Relaxed structures from a DFT study of interstitial Na at the C core of the 90° Shockley partial in SiC (F-43m)

They can include metastable forms and reference structures, such as a clean host or a free molecule. Learned potentials proposed many of the starting structures, and made any amorphous part.

The defect in the dipole's cell (C288NaSi288, charge -1), relaxed in r2SCAN:
577
Lattice="15.0888 -15.1411 0.0158 16.9147 15.1411 -0.0209 0 0 12.3218" pbc="T T T"
C 8.441 -7.874 0.013
C 15.638 -5.366 0.004
C 20.921 -5.381 0.005
Si 22.692 -4.79 0.021
Si 6.604 -4.694 0.01
Si 17.421 -4.733 0.002
C 22.744 -2.902 0.024
C 27.848 -2.919 0.011
C 6.528 -2.802 0.006
Si 2.883 -2.196 0.011
Si 14.028 -2.2 0
C 2.626 -0.308 0.032
C 14.289 -0.316 0.001
Si 0.827 0.323 0.002
Si 6.058 0.362 0.016
C 16.276 2.211 -0.005
Si 23.506 2.786 0.026
Si 12.828 2.894 -0.001
C 18.155 4.736 -0.002
C 23.542 4.701 0.015
C 12.87 4.763 0.005
Si 14.634 5.373 0.002
Si 19.947 5.356 0
Si 25.345 5.35 -0.009
C 9.341 7.243 -0.003
C 14.639 7.254 0.006
C 19.969 7.256 0
Si 11.105 7.85 0.021
Si 16.405 7.883 -0.001
Si 21.757 7.893 0.004
C 16.368 9.773 -0.004
C 21.734 9.794 -0.005
Si 12.83 10.351 0.008
Si 18.134 10.407 -0.007
C 18.037 12.298 -0.014
Si 14.475 12.903 -0.013
Si 10.917 0.495 0.138
C 11.082 9.716 0.051
Si 24.514 -2.333 0.173
C 25.032 -0.495 0.602
Si 8.82 0.502 1.165
C 26.624 -0.496 1.329
C 9.409 -2.734 1.449
C 13.066 -12.935 1.545
Si 14.829 -12.29 1.549
C 14.742 -10.405 1.548
C 20.033 -10.366 1.53
Si 11.146 -9.783 1.547
Si 16.51 -9.767 1.547
C 11.132 -7.879 1.545
C 16.489 -7.886 1.545
C 21.775 -7.881 1.537
Si 12.932 -7.246 1.547
Si 18.257 -7.249 1.543
C 12.964 -5.352 1.546
C 18.282 -5.373 1.542
C 7.551 -5.297 1.547
Si 20.05 -4.759 1.544
Si 9.369 -4.66 1.509
Si 14.767 -4.727 1.544
C 20.123 -2.88 1.536
C 14.872 -2.839 1.546
Si 21.885 -2.302 1.548
Si 11.338 -2.153 1.525
Si 16.683 -2.205 1.538
C 22.056 -0.414 1.468
C 16.924 -0.32 1.524
Si 18.736 0.311 1.494
Si 30.214 0.315 1.5
C 3.265 2.229 1.533
C 13.649 2.219 1.54
C 18.951 2.2 1.524
C 8.451 2.318 1.466
Si 15.427 2.847 1.539
Si 20.772 2.808 1.522
Si 26.322 2.805 1.494
Si 4.988 2.906 1.516
Si 10.205 2.944 1.524
C 15.499 4.737 1.541
C 20.846 4.712 1.538
C 26.251 4.695 1.531
C 10.222 4.795 1.538
Si 6.699 5.403 1.507
Si 11.993 5.378 1.544
Si 17.277 5.366 1.539
C 17.294 7.26 1.54
C 22.667 7.258 1.546
Si 13.752 7.869 1.548
Si 19.074 7.89 1.539
C 19.045 9.788 1.536
Si 15.47 10.387 1.536
Si 20.825 10.431 1.535
C 15.382 12.275 1.524
Si 17.122 12.926 1.524
C 16.909 14.82 1.517
Si 23.545 -7.293 1.55
Si 7.543 -7.227 1.556
C 23.54 -5.443 1.56
Si 25.288 -4.838 1.629
C 3.829 -2.812 1.556
Si 26.966 -2.335 1.556
Si 5.617 -2.144 1.568
C 5.342 -0.256 1.613
C 11.758 -0.299 1.589
Si 3.491 0.344 1.564
Si 13.503 0.326 1.559
C 24.303 2.141 1.603
Si 22.647 5.34 1.56
C 11.991 7.244 1.557
C 13.718 9.75 1.551
C 25.259 -2.988 1.723
Si 23.725 0.21 1.716
C 9.095 -0.278 2.893
Si 8.605 -2.106 3.021
C 29.378 -0.361 3.029
Si 27.617 0.218 3.011
Si 21.29 0.266 3.032
Na 25.473 0.91 2.958
Si 7.583 2.948 3.014
C 7.582 4.803 3.042
C 15.722 -12.927 3.09
Si 17.473 -12.284 3.093
C 12.06 -10.411 3.087
C 17.398 -10.402 3.087
Si 13.844 -9.771 3.087
Si 19.152 -9.758 3.081
C 8.442 -7.883 3.094
C 13.824 -7.884 3.085
C 19.129 -7.888 3.082
Si 15.607 -7.252 3.085
Si 20.892 -7.273 3.08
Si 10.238 -7.225 3.084
C 15.639 -5.367 3.084
C 20.896 -5.416 3.084
C 10.257 -5.304 3.07
Si 22.66 -4.847 3.092
Si 12.08 -4.703 3.086
Si 17.422 -4.734 3.082
Si 6.656 -4.636 3.093
C 22.66 -3.018 3.088
C 17.522 -2.851 3.079
C 27.859 -2.896 3.106
C 12.161 -2.807 3.095
C 6.647 -2.67 3.092
Si 2.876 -2.198 3.09
Si 14.021 -2.192 3.09
Si 19.303 -2.227 3.078
C 2.633 -0.307 3.088
C 14.295 -0.312 3.111
C 19.518 -0.338 3.057
Si 0.839 0.324 3.073
Si 10.871 0.346 3.09
Si 16.097 0.319 3.085
C 11.018 2.238 3.059
C 16.284 2.211 3.077
C 21.634 2.154 3.09
C 27.296 2.17 3.054
C 5.826 2.352 3.068
Si 18.08 2.84 3.071
Si 29.067 2.842 3.06
Si 12.794 2.851 3.075
C 12.85 4.736 3.083
C 18.161 4.736 3.076
C 23.543 4.691 3.124
Si 25.348 5.336 3.086
Si 9.346 5.399 3.073
Si 14.623 5.36 3.081
Si 19.955 5.36 3.08
C 14.632 7.245 3.085
C 9.34 7.254 3.083
C 19.979 7.266 3.079
Si 11.109 7.847 3.103
Si 16.401 7.878 3.081
Si 21.771 7.907 3.083
C 11.092 9.704 3.132
C 16.365 9.769 3.078
C 21.765 9.831 3.075
Si 12.831 10.356 3.096
Si 18.13 10.404 3.075
C 18.033 12.296 3.067
Si 14.494 12.886 3.064
Si 6.021 0.502 3.216
Si 23.474 2.783 3.168
Si 24.336 -2.343 3.274
C 23.798 -0.511 3.759
Si 8.113 0.51 4.25
C 22.277 -0.507 4.409
C 8.441 2.321 4.549
C 13.052 -12.939 4.627
Si 14.823 -12.294 4.631
C 14.739 -10.408 4.629
C 20.032 -10.362 4.63
Si 11.156 -9.771 4.63
Si 16.508 -9.77 4.627
C 11.14 -7.872 4.623
C 16.487 -7.887 4.626
C 21.777 -7.879 4.621
Si 18.255 -7.252 4.623
Si 23.546 -7.283 4.638
Si 7.543 -7.228 4.637
Si 12.935 -7.244 4.624
C 12.968 -5.354 4.621
C 18.28 -5.377 4.624
C 23.542 -5.426 4.645
C 7.55 -5.301 4.632
Si 20.049 -4.766 4.623
Si 9.366 -4.663 4.622
Si 14.77 -4.728 4.625
C 20.12 -2.895 4.621
C 3.812 -2.83 4.625
C 14.879 -2.845 4.624
C 9.402 -2.736 4.619
Si 21.883 -2.333 4.615
Si 26.964 -2.278 4.641
Si 16.686 -2.205 4.621
Si 5.582 -2.145 4.629
C 26.745 -0.375 4.559
C 16.929 -0.321 4.622
Si 3.428 0.336 4.648
Si 13.438 0.337 4.645
Si 18.721 0.315 4.606
Si 30.202 0.312 4.601
C 3.258 2.229 4.623
C 13.638 2.221 4.62
C 18.942 2.205 4.616
Si 15.424 2.844 4.616
Si 20.758 2.823 4.622
Si 4.984 2.911 4.62
Si 10.199 2.899 4.598
C 15.496 4.735 4.62
C 20.84 4.723 4.623
C 26.283 4.718 4.62
C 10.218 4.768 4.608
Si 22.641 5.348 4.647
Si 6.701 5.402 4.593
Si 11.988 5.368 4.625
Si 17.277 5.363 4.618
C 11.989 7.236 4.638
C 17.292 7.256 4.62
C 22.665 7.263 4.628
Si 13.751 7.863 4.627
Si 19.072 7.885 4.619
C 13.72 9.742 4.63
C 19.041 9.781 4.614
Si 15.47 10.387 4.621
Si 20.82 10.422 4.614
C 15.382 12.278 4.612
Si 17.125 12.927 4.608
C 16.915 14.822 4.595
Si 25.298 -4.827 4.686
C 25.275 -2.967 4.744
Si 11.297 -2.155 4.652
C 5.169 -0.282 4.682
C 11.575 -0.27 4.693
Si 26.362 2.832 4.667
C 24.562 2.133 4.752
Si 24.932 0.212 5.095
C 7.828 -0.283 5.96
Si 8.326 -2.138 6.094
C 19.623 -0.338 6.102
C 29.373 -0.342 6.134
Si 21.487 0.262 6.053
Si 27.579 0.262 6.099
C 21.684 2.16 6.133
C 5.877 2.257 6.145
Si 7.593 2.934 6.102
C 7.581 4.791 6.128
Si 9.347 5.386 6.147
C 15.716 -12.927 6.174
Si 17.466 -12.282 6.174
C 12.057 -10.415 6.17
C 17.397 -10.397 6.169
Si 13.84 -9.773 6.171
Si 19.15 -9.74 6.163
C 8.442 -7.88 6.176
C 13.821 -7.884 6.167
C 19.135 -7.869 6.163
Si 15.606 -7.251 6.167
Si 20.903 -7.253 6.162
Si 10.24 -7.238 6.164
C 15.64 -5.366 6.166
C 20.922 -5.381 6.167
C 10.27 -5.329 6.15
Si 22.692 -4.789 6.184
Si 6.604 -4.694 6.171
Si 12.09 -4.714 6.162
Si 17.423 -4.732 6.164
C 22.745 -2.902 6.187
C 27.85 -2.92 6.174
C 6.528 -2.802 6.167
C 12.192 -2.826 6.161
C 17.528 -2.846 6.162
Si 2.883 -2.196 6.175
Si 14.029 -2.2 6.162
Si 19.32 -2.22 6.153
C 2.627 -0.308 6.197
C 14.29 -0.316 6.163
Si 0.829 0.323 6.175
Si 16.086 0.322 6.152
Si 6.057 0.362 6.177
C 16.277 2.212 6.158
C 27.278 2.157 6.178
C 11.073 2.343 6.153
Si 18.075 2.843 6.154
Si 23.529 2.765 6.225
Si 29.055 2.834 6.161
Si 12.827 2.895 6.16
C 18.155 4.736 6.159
C 23.549 4.687 6.185
C 12.869 4.764 6.166
Si 25.348 5.34 6.167
Si 14.633 5.374 6.162
Si 19.948 5.356 6.163
C 9.34 7.243 6.158
C 14.639 7.255 6.167
C 19.969 7.256 6.162
Si 11.105 7.849 6.18
Si 16.404 7.883 6.162
Si 21.757 7.892 6.166
C 11.082 9.715 6.21
C 16.368 9.772 6.16
C 21.733 9.793 6.156
Si 12.83 10.349 6.17
Si 18.134 10.407 6.156
C 18.038 12.297 6.151
Si 14.478 12.901 6.15
Si 24.514 -2.35 6.348
Si 10.916 0.495 6.298
C 25.062 -0.522 6.831
Si 8.819 0.502 7.326
C 26.6 -0.502 7.494
C 9.409 -2.734 7.609
C 8.451 2.318 7.626
C 13.059 -12.937 7.712
Si 14.822 -12.292 7.714
C 14.74 -10.406 7.71
C 20.033 -10.366 7.691
Si 11.131 -9.8 7.711
Si 16.508 -9.768 7.709
C 11.128 -7.888 7.707
C 16.489 -7.885 7.706
C 21.775 -7.881 7.699
Si 12.928 -7.251 7.709
Si 23.545 -7.295 7.712
Si 7.543 -7.227 7.717
Si 18.258 -7.247 7.704
C 12.963 -5.355 7.708
C 18.286 -5.369 7.704
C 23.54 -5.446 7.721
C 7.55 -5.296 7.707
Si 20.057 -4.751 7.706
Si 9.369 -4.66 7.67
Si 14.767 -4.728 7.705
C 20.141 -2.869 7.7
C 3.829 -2.812 7.718
C 14.873 -2.84 7.708
Si 21.91 -2.272 7.717
Si 26.969 -2.341 7.725
Si 11.338 -2.153 7.685
Si 16.685 -2.204 7.7
Si 5.617 -2.144 7.73
C 22.163 -0.382 7.65
C 11.757 -0.299 7.75
C 16.929 -0.318 7.685
Si 3.491 0.344 7.728
Si 13.501 0.326 7.719
Si 18.746 0.313 7.656
Si 30.184 0.311 7.682
C 3.266 2.229 7.696
C 13.648 2.22 7.701
C 18.957 2.202 7.686
Si 26.265 2.734 7.718
Si 15.426 2.848 7.699
Si 20.784 2.808 7.69
Si 4.988 2.906 7.678
Si 10.205 2.944 7.685
C 15.498 4.738 7.702
C 20.847 4.713 7.7
C 26.244 4.667 7.698
C 10.222 4.795 7.699
Si 22.65 5.336 7.725
Si 6.699 5.403 7.668
Si 11.993 5.377 7.705
Si 17.277 5.367 7.7
C 11.991 7.243 7.718
C 17.294 7.26 7.702
C 22.667 7.256 7.707
Si 13.751 7.869 7.709
Si 19.074 7.891 7.7
C 13.717 9.748 7.713
C 19.045 9.789 7.697
Si 15.467 10.391 7.7
Si 20.825 10.432 7.696
C 15.376 12.279 7.69
Si 17.116 12.928 7.688
C 16.895 14.821 7.684
Si 25.291 -4.848 7.792
C 5.343 -0.256 7.775
C 24.377 2.108 7.814
C 25.266 -3.004 7.888
Si 23.896 0.237 8.056
C 9.095 -0.278 9.053
Si 27.408 0.265 9.134
C 12.051 -10.423 9.249
C 17.397 -10.402 9.248
Si 13.836 -9.778 9.248
Si 19.152 -9.758 9.242
C 13.821 -7.889 9.247
C 19.13 -7.887 9.243
Si 15.605 -7.253 9.245
Si 20.892 -7.272 9.241
Si 10.237 -7.227 9.244
C 15.64 -5.368 9.244
C 20.899 -5.415 9.246
C 10.256 -5.304 9.231
Si 12.079 -4.704 9.246
Si 17.423 -4.732 9.243
C 17.526 -2.849 9.24
Si 14.02 -2.192 9.25
Si 19.31 -2.222 9.236
Si 8.604 -2.106 9.182
C 2.63 -0.306 9.25
C 19.534 -0.334 9.213
C 29.283 -0.338 9.179
Si 0.832 0.323 9.235
Si 16.095 0.321 9.242
Si 21.319 0.271 9.176
C 11.017 2.238 9.22
C 16.283 2.212 9.236
C 27.244 2.163 9.224
C 5.826 2.352 9.229
Si 18.079 2.842 9.229
Si 29.036 2.823 9.222
Si 7.583 2.947 9.175
Si 12.794 2.852 9.236
C 12.849 4.736 9.244
C 18.16 4.737 9.236
C 7.582 4.802 9.203
Si 25.347 5.336 9.242
Si 9.346 5.397 9.234
Si 14.623 5.36 9.242
Si 19.955 5.361 9.239
C 14.632 7.244 9.247
C 9.339 7.252 9.244
C 19.978 7.268 9.239
Si 16.4 7.88 9.242
Si 21.77 7.909 9.242
C 16.364 9.77 9.24
C 21.764 9.832 9.235
Si 18.129 10.405 9.236
C 18.03 12.296 9.228
Si 14.469 12.913 9.223
C 15.721 -12.927 9.251
Si 17.471 -12.284 9.254
C 8.441 -7.881 9.254
Si 22.662 -4.846 9.254
Si 6.656 -4.635 9.253
C 22.67 -3.019 9.251
C 27.852 -2.906 9.271
C 12.161 -2.808 9.256
C 6.648 -2.669 9.253
Si 2.874 -2.198 9.251
C 14.293 -0.312 9.27
Si 10.87 0.346 9.251
C 21.652 2.16 9.252
Si 23.521 2.768 9.338
C 23.545 4.688 9.283
Si 11.109 7.842 9.265
C 11.093 9.696 9.295
Si 12.829 10.352 9.259
Si 24.348 -2.351 9.435
Si 6.022 0.502 9.377
C 23.832 -0.513 9.901
Si 8.114 0.51 10.411
C 22.286 -0.503 10.565
C 26.733 -0.379 10.715
Si 30.162 0.309 10.735
C 8.441 2.321 10.71
C 16.896 14.824 10.748
C 13.046 -12.939 10.782
Si 14.817 -12.297 10.788
C 14.737 -10.41 10.789
C 20.032 -10.362 10.791
Si 11.15 -9.774 10.788
Si 16.506 -9.771 10.787
C 11.138 -7.873 10.783
C 16.486 -7.888 10.786
C 21.777 -7.879 10.782
Si 18.255 -7.252 10.783
Si 23.546 -7.284 10.798
Si 7.543 -7.224 10.794
Si 12.934 -7.245 10.784
C 12.967 -5.354 10.782
C 18.281 -5.376 10.784
C 23.542 -5.428 10.806
C 7.55 -5.298 10.792
Si 20.051 -4.765 10.783
Si 25.298 -4.83 10.848
Si 9.366 -4.662 10.782
Si 14.769 -4.729 10.784
C 20.124 -2.892 10.781
C 3.812 -2.83 10.784
C 14.878 -2.845 10.783
C 9.403 -2.736 10.78
Si 21.89 -2.33 10.771
Si 26.959 -2.275 10.798
Si 11.296 -2.154 10.812
Si 16.685 -2.205 10.778
Si 5.582 -2.145 10.789
C 5.169 -0.282 10.842
C 16.925 -0.32 10.777
Si 3.428 0.336 10.807
Si 13.437 0.337 10.805
Si 18.715 0.317 10.753
C 3.259 2.229 10.783
C 13.637 2.221 10.78
C 18.94 2.207 10.771
Si 15.424 2.844 10.776
Si 20.756 2.826 10.77
Si 26.333 2.818 10.783
Si 4.984 2.911 10.781
Si 10.199 2.899 10.759
C 15.496 4.735 10.781
C 20.838 4.726 10.782
C 26.278 4.717 10.778
C 10.218 4.767 10.77
Si 6.701 5.401 10.754
Si 11.988 5.367 10.787
Si 17.277 5.363 10.778
Si 22.639 5.354 10.798
C 11.989 7.235 10.801
C 17.292 7.256 10.78
C 22.663 7.267 10.786
Si 13.751 7.862 10.789
Si 19.072 7.886 10.779
C 13.719 9.74 10.792
C 19.041 9.781 10.775
Si 15.467 10.392 10.779
Si 20.82 10.422 10.774
C 15.374 12.285 10.768
Si 17.117 12.93 10.765
C 25.276 -2.974 10.906
C 11.575 -0.27 10.854
C 24.552 2.15 10.893
Si 24.982 0.269 11.107
C 7.829 -0.283 12.121
Si 21.445 0.263 12.179
Si 27.571 0.267 12.243
C 15.717 -12.927 12.33
Si 17.466 -12.282 12.333
C 12.059 -10.412 12.33
C 17.397 -10.397 12.329
Si 13.842 -9.772 12.329
Si 19.15 -9.74 12.323
C 13.822 -7.883 12.328
C 19.135 -7.869 12.324
Si 15.606 -7.251 12.327
Si 20.903 -7.254 12.322
Si 10.241 -7.235 12.322
C 10.27 -5.327 12.311
Si 12.09 -4.713 12.322
C 12.192 -2.826 12.321
C 17.523 -2.848 12.32
Si 19.312 -2.223 12.308
Si 8.326 -2.137 12.254
C 19.598 -0.339 12.252
C 29.367 -0.339 12.296
Si 16.085 0.322 12.31
C 21.666 2.16 12.285
C 27.281 2.168 12.306
C 5.877 2.257 12.305
C 11.073 2.343 12.314
Si 18.073 2.843 12.311
Si 29.061 2.838 12.309
Si 7.593 2.934 12.263
C 7.581 4.791 12.288
Si 9.347 5.386 12.309
